Calculated properties

* W3GeO8 (space group Immm): DFT (LDA) (remark: doubtful: it includes the strain energy of another functional's geometry) alloy formation enthalpy from the P42/mnm parent compounds GeO2 and WO2 90.94 meV/atom